## NbN in P-6m2, dissolved Al, rich limits set by the pure elements or spontaneous vacancies, ignoring other compounds
DFT-r2SCAN results
remark: this method missed its lab check; this route is in doubt
equilibrium activation energy of diffusion by N vacancies, from its most stable site (Nb-rich): 8.59 eV
equilibrium activation energy of diffusion by N vacancies, from its most stable site (N-rich): 16.56 eV

## the gas-phase ion-pair formation e⁻ + tBu-dad → (CH3)3CNCHCHN⁻ + tBu⁺ + e⁻, parent molecule: 1,4-di-tert-butyl-1,4-diazabutadiene
B2GP-PLYP-D3(BJ)//ωB97X-D3(BJ) results
remark: not checked against measurements
thermochemical threshold energy at 0 K: 8.88 eV

## amorphous HfO₂ with 6.7 OH/nm², (1,3-cyclohexadiene)(p-cymene)ruthenium adsorbed, supercell area of 1.19 nm²
ωB97M-V//r2SCAN+rVV10 results
remark: not checked against measurements; one patch of a glass that a learned potential made
molecular adsorption energy (negative if bound): -1.61 eV

## Ni2Si in Pnma, (101) surface, outer planes as cut: Ni/Ni/Si/Ni at depths of 0.0/0.9/1.1/1.4 Å, axes: 5.0 × 3.7 × 7.0 Å
optB88-vdW//rev-vdW-DF2 results
remark: not checked against measurements
surface energy (at mid-range chemical potentials): 2.31 J/m2

## 4H-SiC in P63mc, Pt on Si's site, on the hexagonal site of Si, net spin 3 μB at charge -1 and 2 μB at charge -2
DD-r2SCAN results
remark: such values missed their lab check
relaxation energy (charge -1, from the geometry of charge -2): 0.26 eV
Huang Rhys factor (charge -1, from the geometry of charge -2): 4.3
effective phonon energy (charge -1, along the -1/-2 configuration coordinate): 49 meV
relaxation energy (charge -2, from the geometry of charge -1): 0.26 eV
Huang Rhys factor (charge -2, from the geometry of charge -1): 4.2
effective phonon energy (charge -2, along the -1/-2 configuration coordinate): 49 meV

## ionizing collision of an electron with a free MoFCl₄ molecule producing MoFCl₃ + Cl⁺ + 2e
ωB97M-V//ωB97X-D3(BJ) results
remark: not checked against measurements
thermochemical threshold energy at 0 K: 14.92 eV

## amorphous form of Ga₂O₃, O atom (bonded to 4 Ga at 1.85 to 2.06 Å), pristine structure from quench run 3
DFT-r2SCAN results
remark: such values missed their lab check; a learned potential made the glass
quadrupole coupling C_Q of ¹⁷O: 3.16 MHz
field-gradient asymmetry η: 0.85

## dissociative electron capture by gaseous SnCl₃(NCO) to give SnCl₂(NCO)⁻ and atomic chlorine
ωB97M-V//ωB97X-D3(BJ) results
remark: not checked against measurements
thermochemical threshold energy at 0 K: -0.60 eV

## single Cr atom on suspended single-layer 1H-WSe₂ with one V_Se in the top face
rev-vdW-DF2 on r2SCAN+rVV10 geometries results
remark: not checked against measurements; assumes that the spin changes freely
barrier to pass through the sheet from where it lands (from above): 2.55 eV
barrier to pass through the sheet from where it lands (from below): 0.83 eV

## amorphous SiO₂ with 4.1 OH/nm², reaction O-H* + Si2H6 → O-SiH2(SiH3)* + H2, supercell area of 1.45 nm²
r2SCAN+rVV10 results
remark: one patch of a glass that a learned potential made; the slab has a lower form
length of the new Si-O bond in the product: 1.66 Å

## isolated neutral C–Ge atom pair, classical trajectories on the repulsive branch of the lowest potential curve found, Ge impinging on stationary C, laboratory impact energy
scalar-relativistic r2SCAN results
remark: not checked against measurements
nuclear stopping cross section (at 705 eV): 368 eV Å²
nuclear stopping cross section (at 2114 eV): 607 eV Å²
nuclear stopping cross section (at 7047 eV): 958 eV Å²
nuclear stopping cross section (at 21141 eV): 1200 eV Å²

## YCl₂⁺ formation from gaseous YCl₃⁺ by neutral loss of Cl
ωB97M-V//ωB97X-D3(BJ) results
remark: not checked against measurements
dissociation energy at 0 K: 1.30 eV

## gas-phase ion-pair formation e⁻ + SiCl2(NEtMe) → SiCl2⁻ + NEtMe⁺ (rearranged) + e⁻
CCSD(T)//ωB97X-D3(BJ) results
remark: not checked against measurements
thermochemical threshold energy at 0 K: 6.33 eV

## (110) surface of niobium carrying 0.8 F per nm² on the terrace, etch step *NbF + *F → NbF2(g) (the Nb is an adatom, and takes F from the terrace), cell area 1.23 nm²
rev-vdW-DF2//r2SCAN+rVV10 results
remark: not checked against measurements; the open-shell product is less sure
reaction energy (to the separated products): 4.16 eV
desorption energy of the gaseous product: 4.59 eV

## N-for-O substitution in amorphous Ga-Zn oxide with 1 Ga to every 2 Zn, on O site, pre-defect bond distances to Ga/Zn/Zn = 1.82/1.92/1.99 Å
DD-PBE0 results
remark: a learned potential made the glass; not checked against measurements, and a related check on crystals missed; a single hole may be bound too weakly; one site in one model
transition level below conduction band (+1/0): 2.41 eV
transition level below conduction band (0/-1): 1.26 eV
transition level above valence band (+1/0): 1.57 eV
transition level above valence band (0/-1): 2.72 eV

## reaction Al(CH₃)₂Cl* + RuCl₄* → Al(CH₃)₂Cl₂* + RuCl₃* on the Al-terminated RuAl(100) surface
harmonic transition-state theory on RPBE//rev-vdW-DF2 results
remark: close to its periodic image, so may depend on the cell's size; further bonds break past the saddle
log10 of the forward rate constant in s⁻¹ (200 °C, per site at unit coverages): -0.1
log10 of the forward rate constant in s⁻¹ (300 °C, per site at unit coverages): 2.1
log10 of the forward rate constant in s⁻¹ (400 °C, per site at unit coverages): 3.5

## the gas-phase dissociation ZrCp2Me⁺ → ZrCpMe⁺ + Cp
ωB97M-V//ωB97X-D3(BJ) results
remark: not checked against measurements
dissociation energy at 0 K: 4.77 eV

## gas-phase dissociative electron attachment e⁻ + InMe(iBu) → InMe⁻ + iBu
B2GP-PLYP-D3(BJ)//ωB97X-D3(BJ) results
remark: not checked against measurements
thermochemical threshold energy at 0 K: 0.81 eV

## amorphous Al₂O₃ with 7.2 OH/nm², reaction O-[C3H9Si]* + AlMe2(OiPr) → O-AlMe(OiPr)* + [C3H9Si]Me (AlMe2(OiPr) = isopropoxodimethylaluminium) at a full inhibitor layer of (dimethylamino)trimethylsilane (bound by SiMe3(NMe2) + H* → SiC3H9* + C2H7N; 2.7 per nm²), less one molecule per cell,, supercell area 1.11 nm², p_gas = 10 Pa
transition-state theory on HSE06-D3(BJ)//r2SCAN+rVV10 results
remark: not checked against measurements; a higher saddle may lie on the way; one patch of a glass that a learned potential made; the slab has a lower form; with estimated vibrations
log10 of the net rate per site in s⁻¹, ignoring competing reactions (150 °C): -10.9
log10 of the net rate per site in s⁻¹, ignoring competing reactions (250 °C): -6.3
log10 of the net rate per site in s⁻¹, ignoring competing reactions (350 °C): -3.2

## a-InGaO (In:Ga = 1:1), In atom (neighbours O at 2.04, 2.07, 2.08 and 2.10 Å; nearest metal Ga at 3.14 Å; 2.22 Å from the defect) at an O vacancy (charge +2; the missing O was bonded to 2 In and 1 Ga; nearest metals In at 2.2 Å, In at 2.4 Å, Ga at 2.8 Å, Ga at 3.1 Å and Ga at 3.4 Å)
DFT-r2SCAN results
remark: not checked against measurements; a learned potential made the glass; includes a lasting rearrangement of the glass; without the cell's charged background, about 0.2 eV higher per unit of positive charge; with the core hole its sign may differ
initial-state In 1s binding-energy shift (relative to its element's mean in the defect-free film): 0.71 eV
initial-state In 1s binding-energy shift (relative to the same atom without the defect): 0.85 eV

## wurtzite Al0.75Sc0.25N with O on 6.25% of the anion sites and compensating vacancies on 2.08% of the cation sites, (0001) film at +2% biaxial strain, one quasi-random Al35Sc12N45O3 cell, single domain
DFT (LDA) results
remark: not checked against measurements
piezoelectric constant e33: 2.88 C/m²
piezoelectric constant e31: -0.64 C/m²
piezoelectric constant e15: -0.17 C/m²
piezoelectric constant e31,f of a clamped film: -2.62 C/m²

## Ni₂TaGa in Fm3̄m, No. 225, cell and coordinates from the r²SCAN meta-GGA
HSE06 + Boltzmann transport with a constant relaxation time results
remark: the same calculation in r2SCAN missed its lab check on Hall coefficients for a constant mean free path; the lattice has imaginary phonons at 295 K in one or more functionals
ordinary weak-field Hall coefficient at 295 K (negative if electron-like): 1.97 ×10⁻¹⁰ m³/C

## HfZrO₄ in Pc, No. 7, vacant Hf site neighboring a H interstitial (Va_Hf–Hᵢ), polar orthorhombic polymorph, Hf/Zr ordered in alternate (001) layers, net charge -3, local symmetry C1
HSE06 at r2SCAN's lattice results
bond length H-O (at the defect): 0.964 Å
distance H···O (to the nearest acceptor that the defect's H faces): 2.349 Å

## clean Si(001)-2×1, band of the Si-Si stretch of SiH2 bonded to Si (one mode per cell) at the reacting site after the step Si2H6(g) → Si2H5* + H* (at the two atoms of one dimer (bare Si and bare Ge)), 2.4 nm² cell
DFT-PBEsol results
remark: not checked against measurements; the product may have lower forms; rough, from few k-points
infrared intensity (per cell, summed over both in-plane directions): 4.6 km/mol

## SiH₃SiH₂ on acac-precovered Ru(0001) (1.9 acac/nm²), 1.59 nm² cell, acac: acetylacetonate
optB88-vdW//rev-vdW-DF2 results
remark: the same calculation in rev-vdW-DF2 missed its lab check on clean surfaces; an adsorbate has partly split; an adsorbed state may be short-lived
formation energy (against SiH4(g) and H2(g)): -3.76 eV

## polar orthorhombic Hf₀.₅Zr₀.₅O₂ with both Ge substitution (6.25% of cation sites) and uncompensated O-site vacancies (1.56% of O sites), zero stress, single Hf₁₅Zr₁₅Ge₂O₆₃ SQS, homogeneous polarization switching via Pbcm, O ions crossing the cation planes
DFT-PBEsol results
remark: not checked against measurements
switching barrier: 145.6 meV per formula unit
energy of the reversed state relative to the start, with the dopants left in place: 4.9 meV per formula unit
spontaneous polarization (half the charge switched along c): 71.8 μC/cm²

## a-InZnO (In:Zn = 1:1), In atom (bonded to 6 O; 3.07 Å from the defect) at interstitial H (charge +1; as a hydroxyl; nearest metals Zn at 2.4 Å, Zn at 2.6 Å, In at 2.6 Å, In at 2.8 Å and In at 3.0 Å)
DFT-r2SCAN results
remark: such values missed their lab check, which had only other elements; a learned potential made the glass
quadrupole coupling C_Q of ¹¹⁵In: -221 MHz
field-gradient asymmetry η: 0.66

## gaseous HCNH, name: iminomethyl radical
binary-encounter-Bethe (BEB) theory on Hartree-Fock orbitals with an ωB97M-V threshold results
remark: not checked against measurements
electron-impact ionization rate coefficient (Maxwellian electrons, kT = 2 eV): 1.3e-16 m³/s
electron-impact ionization rate coefficient (Maxwellian electrons, kT = 3 eV): 9.1e-16 m³/s
electron-impact ionization rate coefficient (Maxwellian electrons, kT = 5 eV): 5.5e-15 m³/s
electron-impact ionization rate coefficient (Maxwellian electrons, kT = 10 eV): 2.8e-14 m³/s

## gas-phase reaction Al(C2H5)2(CH3) → Al(C2H5)(CH2)(CH3) + CH3
a collision-limit estimate on ωB97M(2)//PBE0-D3(BJ) with Lindemann falloff results
remark: not checked against measurements
log10 of an upper bound on the rate constant in s⁻¹ (300 °C, in 100 Pa of N2): -12.6

## w-AlN, C replacing Al (CAl), charge +2, spin 1/2, about Cs symmetry, nucleus: Al with 4 N at 1.86 to 1.88 Å, 1.88 Å from the atom with the most spin, mean of 2 alike
DD-PBE0 on HSE06 geometries results
remark: the isotropic part lacks core polarization
isotropic ²⁷Al hyperfine coupling a: -28.7 MHz
axial ²⁷Al hyperfine coupling b (A∥ = a + 2b): 1.25 MHz

## P42/nmc tetragonal ZrO₂ containing 6.25% yttrium and 6.25% tantalum on the metal sites, zero pressure, one Zr₂₈Y₂Ta₂O₆₄ SQS
r2SCAN+rVV10 results
effective coordination number of Y: 7.7
mean bond length of Y: 2.308 Å
effective coordination number of Zr: 6.7
mean bond length of Zr: 2.153 Å
effective coordination number of Ta: 4.9
mean bond length of Ta: 1.959 Å

## SiO2 on Si(001) (model 3), Si atom (bonded to 1 H at 1.46 Å and 3 O at 1.63 to 1.65 Å; bonded to the added H; 1.9 Å into the amorphous SiO2 from the interface) at a regular Si-Si bond with added H (charge -1; 0.5 Å into the Si from the interface) in a stack
r2SCAN ΔSCF on HSE06 geometries results
remark: atoms' shifts narrowly missed their lab check; one small model of the interface; the passivant doesn't stay bonded at the defect; the named bond stays whole, and another breaks; the frozen core made Si's shifts 12% too large in test molecules
core-level Si 2p binding-energy shift (relative to the same atom without the defect): -0.50 eV